Calculated properties

Mo3Al (Pm-3n) | PBEsol + non-self-consistent spin-orbit coupling on rescaled r²SCAN geometries (remark: not checked against measurements) | area-normalized bulk ballistic conductance G_bal/A along [1-10] at 300 K: 0.482 ×10¹⁵ S/m²
Nb3Al (Pm-3n) | RPBE on rescaled r²SCAN geometries (remark: not checked against measurements) | area-normalized bulk ballistic conductance G_bal/A along [1-10] at 300 K: 0.989 ×10¹⁵ S/m²
Ta2N (P-3m1) | RPBE on rescaled r²SCAN geometries (remark: not checked against measurements) | area-normalized bulk ballistic conductance G_bal/A along [10-10] at 300 K: 0.682 ×10¹⁵ S/m²
OsAl (Pm-3m) | r2SCAN meta-GGA (remark: not checked against measurements) | area-normalized bulk ballistic conductance G_bal/A along [10-1] at 300 K: 1.36 ×10¹⁵ S/m²
Ni (Fm-3m) | RPBE on rescaled PBEsol geometries (remark: not checked against measurements) | area-normalized bulk ballistic conductance G_bal/A along [110] at 300 K: 1.74 ×10¹⁵ S/m²
Ru2Al3 (I4/mmm) | RPBE on rescaled r²SCAN geometries (remark: not checked against measurements) | area-normalized bulk ballistic conductance G_bal/A along [100] at 300 K: 0.478 ×10¹⁵ S/m²